First-principles data

crystal	case	functional	remark	result
methylated amorphous SiO2 (a model of SiOCH), with 2.8 Si-CH3 and 1.4 OH per nm²	reaction O-H* + Si(nPr)Cl3 → O-Si(nPr)Cl2* + HCl (Si(nPr)Cl3 = trichloro(propyl)silane), 1.45 nm² cell, gas at 10 Pa	transition-state theory on ωB97M-V//r2SCAN+rVV10	r2SCAN+rVV10 missed its lab check on sticking probabilities; one patch of a glass that a learned potential made; the slab may have a lower form	log10(r_net / s⁻¹) per site at 150 °C, competing reactions neglected -7.9; log10(r_net / s⁻¹) per site at 250 °C, competing reactions neglected -6.8; log10(r_net / s⁻¹) per site at 350 °C, competing reactions neglected -6.1; log10(r_net / s⁻¹) per site at 450 °C, competing reactions neglected -5.6
Mo(110) (clean surface)	reaction MoO2Cl2 → MoO2Cl2* (between the inhibitors) at a full inhibitor layer of butylamine (bound by BuNH2 → C4H10N* + ½ H2; 5.9 per nm²), at a gas pressure of 10 Pa, in a 1.54 nm² simulation cell	transition-state theory on rev-vdW-DF2//r2SCAN+rVV10	not checked against measurements; from a constrained structure, not a true saddle; the adsorbed precursor is ionized, so this holds only at about one per cell; the inhibitors move aside, over an unknown barrier; the top may be a constrained point on the way into the layer; with estimated vibrations	log10(r_net / s⁻¹) per site at 250 °C, competing reactions neglected -18.5; log10(r_net / s⁻¹) per site at 400 °C, competing reactions neglected -14.5; log10(r_net / s⁻¹) per site at 550 °C, competing reactions neglected -11.9
bare Ru(0001)	reaction Ta(NMe2)5 → Ta(NMe2)4* + NMe2* (Ta(NMe2)5 = pentakis(dimethylamido)tantalum) at a full inhibitor layer of bis(dimethylamino)dimethylsilane (bound by SiMe2(NMe2)2 → SiC6H17N2* + ½ H2; 1.9 per nm²), 1.57 nm² cell, gas at 10 Pa	transition-state theory on rev-vdW-DF2//r2SCAN+rVV10	not checked against measurements; a product has no bond to the surface, and might desorb; an unconfirmed saddle; the inhibitors move aside, over an unknown barrier; the product can fall back, so it assumes a further step that takes 1 s; with estimated vibrations	log10(r_net / s⁻¹) per site at 150 °C, competing reactions neglected -30.7; log10(r_net / s⁻¹) per site at 250 °C, competing reactions neglected -27.7; log10(r_net / s⁻¹) per site at 350 °C, competing reactions neglected -26.3
W(110) (clean surface)	reaction [C4H7O]* + HfI4 → I* + [C4H7O]HfI3* at a full inhibitor layer of butanal (bound by butanal → C4H7O* + ½ H2; 4.0 per nm²), at a gas pressure of 10 Pa, in a 1.48 nm² simulation cell	transition-state theory on r2SCAN+rVV10	not checked against measurements; a product has no bond to the surface, and might desorb; from a constrained structure, not a true saddle; the product can fall back, so it assumes a further step that takes 1 s; the top may be a constrained point on the way into the layer; with estimated vibrations	log10(r_net / s⁻¹) per site at 150 °C, competing reactions neglected -5.3; log10(r_net / s⁻¹) per site at 250 °C, competing reactions neglected -7.0; log10(r_net / s⁻¹) per site at 350 °C, competing reactions neglected -8.2